## Al1 As1 Ga3 P3 [#160], -3% biaxial strain parallel to (11-20)
GGA-PBEsol results
electron effective mass m*: 0.35 m₀

## ordered Cd0.5Zn0.5S [#6], +1.5% biaxial strain parallel to (001)
GGA-PBEsol results
electron effective mass m*: 0.13 m₀

## ordered In0.75Ga0.25Se [#156]
PBEsol+D3(BJ) results
remark: doubtful: the gap is so narrow that the bands may be inverted
electron effective mass m*: 0.06 m₀

## ordered Ta0.5Nb0.5N [#5]
LDA results
remark: doubtful
electron effective mass m*: 0.47 m₀

## Ba2BiTaO6 [Amm2]
r²SCAN results
remark: doubtful
electron effective mass m*: 8.19 m₀

## WSSe [P-6m2], -1% biaxial strain in the (0001) plane
GFN1-xTB (tight binding) results
remark: doubtful
electron effective mass m*: 0.63 m₀

## ordered Ge0.25Si0.75O2 [#143], -1.5% biaxial strain parallel to (0001)
r²SCAN results
electron effective mass m*: 0.60 m₀

## Bi1 Nb1 O4 [#65]
r²SCAN results
electron effective mass m*: 0.55 m₀

## ordered MoS1.75Se0.25 [#156]
LDA results
electron effective mass m*: 0.62 m₀

## Al1 B5 N3 P3 [#8], -2.4% equibiaxial strain in (001), other strain components zero
GFN1-xTB (tight binding) results
remark: doubtful
electron effective mass m*: 1.61 m₀

## S1 Se2 Te2 Zn5 [#44], -2.4% strain along [100], no Poisson relaxation
GGA-PBEsol results
electron effective mass m*: 0.10 m₀

## Al1 B3 N4 [#12], -0.5% biaxial strain parallel to (001)
r2SCAN+rVV10 results
remark: doubtful: the cell may not be fully relaxed
electron effective mass m*: 0.88 m₀